Computed values

Within PBEsol, Sc2Pd2Sn in P4/mbm (remark: without LO-TO splitting) is found to have a highest zone-center phonon frequency of 246 cm⁻¹.
PdPtGe in I-4m2 was studied in PBEsol, where its density of states within about 0.4 eV of the Fermi level equals 0.299 states/eV per atom.
Within r2SCAN, a neutral Kr interstitial in Fr2LiInCl6 in Fm-3m (40-atom cell) is found to have a largest shift of a host atom of 0.597 Å.
Within HSE06, In4GaAlN6 in P3 is found to have a calculated widest gap near the Fermi level of 1.501 eV and a calculated gap between filled and empty levels of 1.501 eV.
An As(S) center in ordered Cd0.25Hg0.75S0.25Te0.75 in Amm2 (1 in every 4 substituted) was studied in r2SCAN+SOC (remark: doubtful: it includes the strain energy of another functional's geometry), where its substitution energy equals 1.0 eV.
Al substituting for Mg in MgCu2O3 in Pmmn (1 in 8) was studied in r2SCAN+SOC, where its substitution energy equals -1.0 eV.
Within r2SCAN+D3(BJ)-ATM, a Cd(Ca) center in Ca2WO5 in C2 (1 in every 8 substituted) (remark: doubtful: it includes the strain energy of another functional's geometry) is found to have a substitution energy of 4.6 eV.
Within PBEsol, a V(Ta)⁰ center (site 2 of 3) in Ta5WC6 in C2/m (36-atom host supercell) is found to have a density of states within about 0.4 eV of the Fermi level of 0.269 states/eV per atom.